Computed values

Within r²SCAN+rVV10, C13H17NO4 [P-1] is found to have an electric field gradient Vzz at N of -9.39 ×10²¹ V/m², a nitrogen electric field gradient (EFG) asymmetry parameter of 0.26, a magnitude of CQ(N) of 4.64 MHz and a highest-frequency N NQR line of 3.79 MHz.
W₄Sr₅Ba₇N₁₆ [P2₁, No. 4] was studied in r²SCAN, where its electron effective mass along a equals 0.70 m₀, its electron effective mass along b equals 0.98 m₀ and its effective electron mass in the c direction equals 17 m₀.
Within r²SCAN, AgPdBF₆ [P1, No. 1] is found to have a cell volume per atom of 13.9 Å^3/atom.
Within r²SCAN+rVV10, C₁₀H₂N₄O₈Pb₃ [C2/c, No. 15] is found to have an energy spacing of the two uppermost valence bands of 0.00 eV.
InNi₂La [Pmma, No. 51] was studied in r²SCAN, where its stiffness coefficient c44 equals 34.0 GPa, its stiffness coefficient c55 equals 5.6 GPa and its stiffness coefficient c66 equals 66.9 GPa.
Within r²SCAN, Mg2BN2Cl [Pbca] is found to have a boron 2p occupation number per atom of 1.4, a centroid of the occupied B 2p PDOS (E_VBM = 0) of -2.90 eV, a nitrogen 2p occupation number per atom of 4.6, a centroid of the occupied N 2p PDOS (E_VBM = 0) of -1.99 eV, a chlorine 3p occupation number per atom of 5.7 and a centroid of the occupied Cl 3p PDOS (E_VBM = 0) of -2.60 eV.
Within r²SCAN, Co₄YSi [P6̄m2, No. 187] is found to have an elastic shear modulus of 66.8 GPa, a modulus of elasticity of 174 GPa, a transverse contraction ratio of 0.30, a mass density of 7.08 g/cm^3, a bulk modulus of 147 GPa and a universal anisotropy index (5G_V/GR + KV/KR − 6) of 0.16.
Within r²SCAN + SOC, HfBeRb₂Se₄ [Fddd, No. 70] is found to have a valence-band spin splitting of 0.00 meV, a valence-band linear Rashba/Dresselhaus spin-splitting coefficient of 0.00 eV Å, a CB spin splitting of 0.00 meV and a spin-splitting coefficient αCB of 0.00 eV Å.
Within r²SCAN, CaPdGa3 [Cmcm] is found to have an average Bader charge of Ca of 1.41 e, an average Bader charge of Pd of -0.96 e and an average Bader charge of Ga of -0.15 e.
CeLi₂K₂Se₄ [C2/m, No. 12] was studied in r²SCAN+rVV10 shifted to the HSE06 gap, where its calculated absorption threshold measured from the band-gap energy equals 0.38 eV, its threshold energy for direct absorption of 10 per micrometer equals 2.35 eV, its direct absorption coefficient at 589 nm equals 0.048 per μm and its ideal solar cell efficiency for a 0.5 μm thick absorber with direct absorption only equals 14.8 %.
CdRb₂O₂ [Pbcn, No. 60] was studied in HSE06, where its calculated bandgap energy equals 2.68 eV.
SnAg₂Mg₂ [P4/mbm, No. 127] was studied in r²SCAN (remark: metallic, and in good metals electrons carry most of the heat), where its bulk modulus divided by modulus of rigidity equals 4.09, its longitudinal sound velocity vL equals 3.64 km/s, its sound velocity vT (shear mode) equals 1.56 km/s, its average sound speed v_avg equals 1.77 km/s, its Debye characteristic temperature equals 194 K and its minimum lattice thermal conductivity κ_min equals 0.51 W/m·K.
(C₂H₆OS)(CH₂Cl₂) [P1̄, No. 2] was studied in r²SCAN+rVV10, where its stiffness coefficient c44 equals 4.2 GPa, its stiffness coefficient c55 equals 7.9 GPa, its stiffness coefficient c66 equals 5.8 GPa, its stiffness coefficient c14 equals 1.2 GPa, its stiffness coefficient c15 equals 0.8 GPa and its stiffness coefficient c16 equals 0.1 GPa.
FrCdCmSe₃ [Cmcm, No. 63] was studied in r²SCAN+rVV10, where its electron DOS mass mde equals 0.28 m₀, its effective density of states in the conduction band at 300 K equals 3.7e+18 cm⁻³, its energy offset of the next same-spin conduction band equals 0.15 eV, its hole mass equals 1.3 m₀, its density of states effective mass of holes equals 2.0 m₀ and its effective density of states in the valence band at 300 K equals 6.9e+19 cm⁻³.
AgInH₂P₂O₈ [P2₁/c, No. 14] was studied in HSE06, where its calculated Eg (direct) equals 4.48 eV and its calculated band gap with SOC equals 4.39 eV.
Within r²SCAN, FeGe₂ [Fm3̄m, No. 225] is found to have an imaginary dielectric function ε2 (interband only) at 3 eV of 22 and an imaginary dielectric function ε2 (interband only) at 5 eV of 12.